compound & system & functional & remark & result \\
\hline
Ta2O5 in non-crystalline form & one H2 molecule, at one cell's limiting aperture, a ring window of 5 Ta and 5 O atoms, centered 1.69 Å from the closest atom of the undeformed glass, nearest contact H–O 1.92 Å & transition-state theory on r2SCAN+rVV10 & not checked against measurements; a learned potential made the glass; uncertain by an order of magnitude or more; a real film may be far more permeable & decimal logarithm of the permeability P (mol m⁻¹ s⁻¹ Pa⁻¹) of that simulation cell in the dilute-gas limit at 25 °C -40.8; decimal logarithm of the permeability P (mol m⁻¹ s⁻¹ Pa⁻¹) of that simulation cell in the dilute-gas limit at 200 °C -30.6; decimal logarithm of the permeability P (mol m⁻¹ s⁻¹ Pa⁻¹) of that simulation cell in the dilute-gas limit at 400 °C -25.5 \\
oxygen vacancy (V_O) in amorphous indium gallium oxide with In:Ga = 2:1 & 180-atom supercell, sample 5, E_F at the CBM, referenced to ½O2 & HISS & a learned potential made the glass; not checked against measurements & defect formation energy at the lowest-energy site, q = 0 2.47 eV \\
amorphous multicomponent oxide with In, Ga and Zn cations in a mole ratio of 1:2:1 & O atom (bonded to 1 In, 1 Ga and 1 Zn; 3.61 Å from the defect) at an O vacancy holding two H (charge 0; as two H on metals; the missing O was bonded to 3 In; nearest metals In at 2.1 Å, In at 2.1 Å, In at 2.1 Å, Ga at 3.2 Å and Zn at 3.7 Å) & HSE06 on r2SCAN geometries & such values missed their lab check; a learned potential made the glass; the sign means little, as η is near 1 & ¹⁷O quadrupole coupling constant (C_Q) 4.22 MHz \\
interstitial C at the coincidence interface of Pnma NiSi(010) with two sheets of graphene & one solute per 1.13 nm² of interface, 4:21 surface-cell match, rotation angle 12.6°, graphene under 2.4% and 1% in-plane strain & rev-vdW-DF2 & not checked against measurements; an idealized interface, with no sites tried inside the graphene & segregation energy of the most favorable segregation site, with respect to an interstitial site in bulk NiSi (negative for binding) -2.31 eV \\